Calculated properties

| Compound | Space group | Case | Theory | Result |
|---|---|---|---|---|
| TlGaPAs | Pmm2 | ε_[001] = +2%, uniaxial | DFT (PBEsol) | lattice constant a 4.054 Å; lattice constant b 4.095 Å; lattice constant c 6.002 Å; density 6.332 g/cm³; mean distance to the nearest neighbour 2.471 Å; shortest distance from Ga to its first shell of neighbours 2.408 Å |
| Ti$_{3}$CrN$_{4}$ | C2/m | - | DFT (PBEsol) | lattice constant a 9.703 Å; lattice constant b 2.964 Å; lattice constant c 5.100 Å; density 5.787 g/cm³; mean distance to the nearest neighbour 2.045 Å; β of the conventional cell 100.1 ° |